Simulation summary

formula, system, method, remark, result
hydroxyl-covered (-111) face of monoclinic-phase HfO2 with 2.3 singly coordinated and 2.3 bridging OH species per nm², "reaction RuCp2 → Ru(C5H5)* + C5H5* (RuCp2 = bis(cyclopentadienyl)ruthenium), 1.31 nm² cell", ωB97M-V//r2SCAN+rVV10, not checked against measurements, "reaction energy with the products still adsorbed and the surface annealed, referenced to the separated reactants 0.78 eV"
clean TiN(100), "reaction [C8H17O3P]H* + MoO2Cl2 → [C8H17O3P]MoOCl2(OH)* at a full inhibitor layer of octylphosphonic acid (bound by OctPO3H2 → PC8H18O3* + ½ H2; 5.0 per nm²), 1.78 nm² cell", r2SCAN+rVV10, not checked against measurements, energy of the adsorbed products relative to the separated reactants -2.08 eV
hydroxylated α-cristobalite SiO2(101) (4.9 single silanols/nm²), "HfCl4 adsorbed on a full inhibitor layer of (dimethylamino)trimethylsilane (bound by SiMe3(NMe2) + H* → SiC3H9* + C2H7N; 2.5 per nm²), less one molecule per cell,, 1.63 nm² cell", r2SCAN+rVV10, -, "shortest chlorine–hydrogen distance, from the molecule to the surface 2.58 Å; shortest hafnium–oxygen distance, from the molecule to the surface 2.32 Å; elevation of the precursor's Hf above the highest non-hydrogen atom of the undisturbed layer -0.6 Å; q_Bader of the adsorbed molecule -0.03 e"